Boltzmann equation in PET-MAD, on a structure that the potential relaxed and DFT didn't run on burnt lime (CaO) (Fm-3m), temperature: 300 finished: direction-averaged lattice thermal conductivity at room temperature from the phonon BTE with a machine-learning interatomic potential = 26.26 W m⁻¹ K⁻¹, largest principal value of the lattice thermal conductivity tensor at room temperature (machine learning interatomic potential, phonon BTE) = 26.26 W m⁻¹ K⁻¹, phonon thermal conductivity κph in the direction where it is lowest, from the Boltzmann equation with an ML potential at room temperature = 26.26 W m⁻¹ K⁻¹, κph anisotropy ratio (max/min, 300 K, MLFF + BTE) = 1.00, direction-averaged LTC in the isotopically pure limit at room temperature (MLP-based phonon BTE) = 27.33 W m⁻¹ K⁻¹, mean relative phonon linewidth at room temperature (BTE, machine-learning potential) = 1.72 % [observed: CaO (rock salt, Fm-3m): thermal conductivity = 29 W/(m K) (293 K)]
Boltzmann equation in PET-MAD, on a structure that the potential relaxed and DFT didn't run on KNaLiP7 (P212121), temperature: 300 finished: direction-averaged lattice thermal conductivity at room temperature from the phonon BTE with a machine-learning interatomic potential = 0.37 W m⁻¹ K⁻¹, largest principal value of the lattice thermal conductivity tensor at room temperature (machine learning interatomic potential, phonon BTE) = 0.44 W m⁻¹ K⁻¹, phonon thermal conductivity κph in the direction where it is lowest, from the Boltzmann equation with an ML potential at room temperature = 0.27 W m⁻¹ K⁻¹, κph anisotropy ratio (max/min, 300 K, MLFF + BTE) = 1.63, direction-averaged LTC in the isotopically pure limit at room temperature (MLP-based phonon BTE) = 0.37 W m⁻¹ K⁻¹, mean relative phonon linewidth at room temperature (BTE, machine-learning potential) = 5.70 %
Boltzmann equation in PET-OMat, on a structure that the potential relaxed and DFT didn't run on CuZnO2 (P42/mmc), temperature: 300 (remark: without scattering by spins) finished: direction-averaged lattice thermal conductivity at room temperature from the phonon BTE with a machine-learning interatomic potential = 17.56 W m⁻¹ K⁻¹, largest principal value of the lattice thermal conductivity tensor at room temperature (machine learning interatomic potential, phonon BTE) = 20.86 W m⁻¹ K⁻¹, phonon thermal conductivity κph in the direction where it is lowest, from the Boltzmann equation with an ML potential at room temperature = 10.97 W m⁻¹ K⁻¹, κph anisotropy ratio (max/min, 300 K, MLFF + BTE) = 1.90, direction-averaged LTC in the isotopically pure limit at room temperature (MLP-based phonon BTE) = 18.20 W m⁻¹ K⁻¹, lattice contribution to the a-axis thermal conductivity at room temperature (MLFF + BTE) = 20.86 W m⁻¹ K⁻¹
Boltzmann equation in PET-MAD, on a structure that the potential relaxed and DFT didn't run on CuPdSe2Cl (Pnma), temperature: 300 finished: direction-averaged lattice thermal conductivity at room temperature from the phonon BTE with a machine-learning interatomic potential = 3.83 W m⁻¹ K⁻¹, largest principal value of the lattice thermal conductivity tensor at room temperature (machine learning interatomic potential, phonon BTE) = 4.71 W m⁻¹ K⁻¹, phonon thermal conductivity κph in the direction where it is lowest, from the Boltzmann equation with an ML potential at room temperature = 2.24 W m⁻¹ K⁻¹, κph anisotropy ratio (max/min, 300 K, MLFF + BTE) = 2.10, direction-averaged LTC in the isotopically pure limit at room temperature (MLP-based phonon BTE) = 3.87 W m⁻¹ K⁻¹, mean relative phonon linewidth at room temperature (BTE, machine-learning potential) = 2.42 %
Boltzmann equation in PET-MAD, on a structure that the potential relaxed and DFT didn't run on dibismuth tetroxide (BiO2) (C2/c), temperature: 300, grain: 50 finished: direction-averaged lattice thermal conductivity at room temperature from the phonon BTE with a machine-learning interatomic potential = 4.49 W m⁻¹ K⁻¹, largest principal value of the lattice thermal conductivity tensor at room temperature (machine learning interatomic potential, phonon BTE) = 5.97 W m⁻¹ K⁻¹, phonon thermal conductivity κph in the direction where it is lowest, from the Boltzmann equation with an ML potential at room temperature = 3.41 W m⁻¹ K⁻¹, κph anisotropy ratio (max/min, 300 K, MLFF + BTE) = 1.75, direction-averaged LTC in the isotopically pure limit at room temperature (MLP-based phonon BTE) = 4.49 W m⁻¹ K⁻¹, mean relative phonon linewidth at room temperature (BTE, machine-learning potential) = 2.14 %
Boltzmann equation in PET-OMat, on a structure that the potential relaxed and DFT didn't run on CeHf7O16 (P-42m), temperature: 300 finished: direction-averaged lattice thermal conductivity at room temperature from the phonon BTE with a machine-learning interatomic potential = 7.72 W m⁻¹ K⁻¹, largest principal value of the lattice thermal conductivity tensor at room temperature (machine learning interatomic potential, phonon BTE) = 9.39 W m⁻¹ K⁻¹, phonon thermal conductivity κph in the direction where it is lowest, from the Boltzmann equation with an ML potential at room temperature = 4.38 W m⁻¹ K⁻¹, κph anisotropy ratio (max/min, 300 K, MLFF + BTE) = 2.15, direction-averaged LTC in the isotopically pure limit at room temperature (MLP-based phonon BTE) = 7.74 W m⁻¹ K⁻¹, mean relative phonon linewidth at room temperature (BTE, machine-learning potential) = 2.12 %
Boltzmann equation in PET-MAD, on a structure that the potential relaxed and DFT didn't run on NaAuAl2Te4 (I41/acd), temperature: 300 finished: direction-averaged lattice thermal conductivity at room temperature from the phonon BTE with a machine-learning interatomic potential = 0.30 W m⁻¹ K⁻¹, largest principal value of the lattice thermal conductivity tensor at room temperature (machine learning interatomic potential, phonon BTE) = 0.31 W m⁻¹ K⁻¹, phonon thermal conductivity κph in the direction where it is lowest, from the Boltzmann equation with an ML potential at room temperature = 0.29 W m⁻¹ K⁻¹, κph anisotropy ratio (max/min, 300 K, MLFF + BTE) = 1.07, direction-averaged LTC in the isotopically pure limit at room temperature (MLP-based phonon BTE) = 0.30 W m⁻¹ K⁻¹, mean relative phonon linewidth at room temperature (BTE, machine-learning potential) = 7.29 %
Boltzmann equation in PET-OMat, on a structure that the potential relaxed and DFT didn't run on MgNi2Mn3O8 (C2221), temperature: 300 finished: direction-averaged lattice thermal conductivity at room temperature from the phonon BTE with a machine-learning interatomic potential = 15.85 W m⁻¹ K⁻¹, largest principal value of the lattice thermal conductivity tensor at room temperature (machine learning interatomic potential, phonon BTE) = 17.28 W m⁻¹ K⁻¹, phonon thermal conductivity κph in the direction where it is lowest, from the Boltzmann equation with an ML potential at room temperature = 14.50 W m⁻¹ K⁻¹, κph anisotropy ratio (max/min, 300 K, MLFF + BTE) = 1.19, direction-averaged LTC in the isotopically pure limit at room temperature (MLP-based phonon BTE) = 15.97 W m⁻¹ K⁻¹, mean relative phonon linewidth at room temperature (BTE, machine-learning potential) = 0.97 %